First-principles data

Task: estimate the r²SCAN+U result for NiSnB₂O₆ in No. 148.
Answer: electron density of states mass 0.43 m_e, effective density of conduction states at 300 K 7.1e+18 per cm³, distance to the next conduction band of its spin 0.60 eV, distance to the conduction bottom of the other spin 0.08 eV, hole mass 1.8 m_e and hole density of states mass 3.5 m_e

Task: estimate the r²SCAN+rVV10 result for Rb2MnZr2Se6 in C2/m.
Answer: electron density of states mass 2.3 m_e, effective density of conduction states at 300 K 8.5e+19 per cm³, distance to the next conduction band of its spin 0.00 eV, hole mass 2.8 m_e, hole density of states mass 6.6 m_e and effective density of valence states at 300 K 4.3e+20 per cm³

Q: What does DFT-r2SCAN give for sodium zinc orthophosphate in No. 14?
A: The electron density of states mass is 0.50 m_e, the effective density of conduction states at 300 K is 8.8e+18 per cm³, the distance to the next conduction band is 1.48 eV, the hole mass is 5.7 m_e, the hole density of states mass is 7.7 m_e and the effective density of valence states at 300 K is 5.3e+20 per cm³.

Q: What does DFT-r2SCAN give for PZT 75/25 in No. 8?
A: The electron density of states mass is 0.88 m_e, the effective density of conduction states at 300 K is 2.1e+19 per cm³, the distance to the next conduction band is 0.06 eV, the hole mass is 0.92 m_e, the hole density of states mass is 1.5 m_e and the effective density of valence states at 300 K is 4.7e+19 per cm³.

Task: estimate the DFT-r2SCAN result for PaGaSrO₅ in No. 15.
Answer: electron density of states mass 26 m_e, effective density of conduction states at 300 K 3.3e+21 per cm³, distance to the next conduction band 0.00 eV, hole mass 2.0 m_e, hole density of states mass 3.9 m_e and effective density of valence states at 300 K 1.9e+20 per cm³

Q: What does DFT-r2SCAN give for FeBi₄S₇ in No. 12?
A: The electron density of states mass is 0.40 m_e, the effective density of conduction states at 300 K is 6.3e+18 per cm³, the distance to the next conduction band of its spin is 0.29 eV, the hole mass is 28 m_e, the hole density of states mass is 14 m_e and the effective density of valence states at 300 K is 1.4e+21 per cm³.

Task: estimate the r²SCAN+rVV10 result for CsNaPtBi2 in Cmcm.
Answer: electron density of states mass 1.0 m_e, effective density of conduction states at 300 K 2.6e+19 per cm³, distance to the next conduction band 0.10 eV, hole mass 0.99 m_e, hole density of states mass 2.3 m_e and effective density of valence states at 300 K 8.6e+19 per cm³

Task: estimate the r²SCAN+rVV10 result for KAgPu2Cl8 in P2/m.
Answer: electron density of states mass 19 m_e, effective density of conduction states at 300 K 2e+21 per cm³, distance to the next conduction band of its spin 0.15 eV, hole density of states mass 32 m_e, effective density of valence states at 300 K 4.5e+21 per cm³ and distance to the next valence band of its spin 0.09 eV